Calculated properties

- VWCN(11-20) slab (R3m), 9.0-Å-thick slab: r2SCAN+rVV10 N(E) within ~0.2 eV of E<sub>F</sub> 0.530 states/eV per atom
- SnCuO<sub>2</sub> (P4mm), 2D slab, 3-layer stack: PBE+D3(BJ) average nearest-neighbour interatomic distance 2.028 Å, vertical distance between the top and bottom atoms 9.984 Å, average layer spacing d<sub>avg</sub> 4.226 Å
- β-HgS (F-43m), (110) surface, 8.3 Å film: DFT (PBEsol) IP 5.54 eV [observed: HgS (phase not stated): ionisation energy = 5.9 eV (photoelectric threshold)]
- ordered Mg<sub>0.625</sub>Zn<sub>0.375</sub>O (P-1), neutral O monovacancy (site 3 of 4), 32 atoms per supercell: HSE06@PBE calculated widest DOS gap near the Fermi level E<sub>F</sub> 2.494 eV, calculated E<sub>LUMO</sub> − E<sub>HOMO</sub> 2.494 eV